Computed values

We ran HSE06 ΔSCF on r²SCAN+rVV10 geometries on a C atom (in C8H8O2Ru; bonded to H, 2 C and Ru; C-C 1.43 to 1.52 Å, C-Ru 2.25 Å; one of 2 alike) of the adsorbed product of the step Ru(chd)(CO)3 → Ru(chd)(CO)2* + CO (chd = 1,3-cyclohexadiene) on surface-hydroxylated (0001) α-Al2O3 (areal density of bridging OH = 15.3 nm⁻²) (coverage 0.73 per nm²) (remark: its lab check passed, but had no case like this; the product may have lower forms) and found that its core-level C 1s binding energy (from the vacuum level of the adsorbate-free surface, calibrated to one measured line) is 288.52 eV.
When a C atom (bonded to H, 2 C and Ru; one of 7 alike) of intact adsorbed Ru(EtCp)2 on uncovered (111) face of iridium (coverage 0.98 per nm²) is calculated with RPBE ΔSCF on r²SCAN+rVV10 geometries (remark: its lab check passed, but had no case like this; partly dissociated, with a bond stretched by over 18%; at best metastable, as a reacted form is lower), the core-level C 1s binding energy (from the Fermi level, calibrated to one measured line) is 284.67 eV.
When a C atom (bonded to 2 H and 2 C; 2.0 Å above the adsorbate-free surface's top heavy atom) of intact adsorbed HexSH on hydroxyl-covered monoclinic HfO2(-111) with OH densities of 2.3 nm⁻² (terminal) and 2.3 nm⁻² (bridging) (coverage 0.76 per nm²) is calculated with HSE06 ΔSCF on r²SCAN+rVV10 geometries (remark: its lab check passed, but had no case like this), the core-level C 1s binding energy (from the vacuum level of the adsorbate-free surface, calibrated to one measured line) is 290.27 eV.
When a C atom (in a molecule with no bond to the surface; bonded to 3 H and N; one of 4 alike) of intact adsorbed SiMe2(NMe2)2 on amorphous SiO2 with a surface OH density of 4.1 nm⁻² (coverage 0.69 per nm²) is calculated with PBEsol ΔSCF on r²SCAN+rVV10 geometries (remark: its lab check passed, but had no case like this; one small patch, and a learned potential made the glass; the surface is metastable, as it has a lower form), the core-level C 1s binding energy (from the vacuum level of the adsorbate-free surface, calibrated to one measured line) is 291.36 eV.
When a C atom (bonded to 2 H and C, and to Ru of the surface; one of 2 alike) of intact adsorbed C2H4 on Ru(0001) with a quarter monolayer of atomic oxygen adsorbed at hcp hollows in a (2×2) arrangement (coverage 0.99 per nm²) is calculated with r²SCAN ΔSCF on r²SCAN+rVV10 geometries, the core-level C 1s binding energy (from the Fermi level, calibrated to one measured line) is 283.49 eV.
We ran PBEsol ΔSCF on r²SCAN+rVV10 geometries on a C atom (bonded to 2 C and S, and to Mo of the surface) of intact adsorbed PhSH on uncovered (110) face of molybdenum (coverage 0.89 per nm²) (remark: its lab check passed, but had no case like this; at best metastable, as a reacted form is lower) and found that its core-level C 1s binding energy (from the Fermi level, calibrated to one measured line) is 284.88 eV.